{"compound": "Mo2SeTe3", "space_group": "P3m1", "method": "PBE+D3(BJ)", "electron effective mass m* [m0]": 0.46}